First-principles data

IrCo2Ni (P21/m) was studied in vdW-DF, where its density of states within about 0.2 eV of the Fermi level equals 1.274 states/eV per atom, its spin polarisation near the Fermi level equals -21.63 % and its largest spin moment on one atom equals 1.627 μB. Within AM05, rhombohedral GaAlNAs (#160) is found to have a density of states within about 0.2 eV of the Fermi level of 0.143 states/eV per atom.